Computed values

## Ta2RhAl3 [P63/mmc]
PBEsol results
volume: 15.1 Å³ per atom

## ZrGaAl2 [I4/mmm], under 5 GPa
SCAN results
density of states within about 0.2 eV of the Fermi level: 0.290 states/eV per atom
mean Fermi velocity: 7.117 10⁵ m/s

## Au2In [I4/mmm]
vdW-DF3-opt2 results
remark: doubtful: it includes the strain energy of another functional's geometry
energy of formation: -0.14 eV per atom

## InAlTe2 [Pnma]
LDA results
volume: 29.9 Å³ per atom

## NbOIBr [P1]
LDA results
remark: doubtful
energy of formation: -1.76 eV per atom

## CuHg2AlSe4 [I-4]
HSE06 results
mean electron mass: 0.08 electron masses

## Ba2AgP [R-3m]
vdW-DF3-opt1 results
mean electron mass: 0.29 electron masses

## Rb2TeS2F4 [C2/m]
r2SCAN results
density: 3.537 g/cm³
mean distance to the nearest neighbour: 2.262 Å
lattice constant b: 6.263 Å
lattice constant c: 5.344 Å
β of the conventional cell: 92.19 °
mean distance from S to its nearest neighbour: 2.279 Å

## ZrVAl2 [I4/mmm]
PBEsol results
bulk modulus: 126 GPa

## CuBSSe [I212121]
r2SCAN results
volume: 15.4 Å³ per atom

## lutetium orthovanadate [Cmcm]
HSE06+BSE results
remark: doubtful
binding energy of the lowest direct exciton: 1.323 eV
energy of the lowest bright exciton: 3.796 eV
refractive index at 589 nm with excitons: 2.086

## In4Sb3P [Cm]
HSE06 results
volume: 32.5 Å³ per atom